Calculated properties

crystal  space group  system  method  remark  p-orbital spin population in the atom's PAW sphere [electrons]
quartz (SiO2)  #154  As–F defect pair (As_{Si}–F_{O}), charge -1, spin 1/2, about C1 symmetry, nucleus: O with 1 Si at 1.60 Å and 1 As at 1.83 Å, 1.83 Å from the atom with the most spin  HSE  this charge is never the stable one  0.025